Q: What does r2SCAN+rVV10 give for Al6As2PSb3 (space group Cm, #8)?
A: The hole mass (harmonic mean over directions) is 0.225 m_e.

Q: What does PBE+D3 give for ordered Cd0.75Hg0.25S0.5Se0.5 (space group Cm, #8)?
A: The hole mass (harmonic mean over directions) is 0.165 m_e.

Q: What does PBEsol give for ordered Ba0.75Sr0.25SnO3 (space group Pmm2, #25) (remark: doubtful)?
A: The hole mass (harmonic mean over directions) is 1.103 m_e.

Task: estimate the LDA result for Sn2SeO3 (space group R-3m, #166).
Answer: hole mass (harmonic mean over directions) 1.979 m_e

Q: What does r2SCAN+D3(BJ) give for ordered InTe0.5Se0.25S0.25 (space group Cm, #8)?
A: The hole mass (harmonic mean over directions) is 0.214 m_e.

Task: estimate the PBEsol result for GeWO5 (space group Cm) (remark: doubtful).
Answer: hole mass (harmonic mean over directions) 3.108 m_e

Task: estimate the PBE+D3(BJ) result for a nanosheet of ordered Hf0.5Ti0.5S2 (space group P2/m, #10) (N = 2 layers).
Answer: hole mass (harmonic mean over directions) 0.210 m_e

Q: What does PBEsol give for ordered PbAl1.5Ga0.5O4 (space group P1, #1) (remark: doubtful)?
A: The hole mass (harmonic mean over directions) is 1.609 m_e.

Q: What does rev-vdW-DF2 give for a nanosheet of 3R-MoSe2 (N = 4 layers)?
A: The hole mass (harmonic mean over directions) is 0.835 m_e.

Task: estimate the PBE+D3(BJ) result for RbO (space group Immm, #71).
Answer: hole mass (harmonic mean over directions) 2.695 m_e

Task: estimate the MS2 result for RbAuIBr2 (space group P-1, #2) (remark: doubtful: the gap is so narrow that the bands may be inverted).
Answer: hole mass (harmonic mean over directions) 0.159 m_e

Q: What does PBE+D3(BJ) give for a nanosheet of MoTe4Br (space group P-1, #2) (N = 2 layers) (remark: doubtful)?
A: The hole mass (harmonic mean over directions) is 0.647 m_e.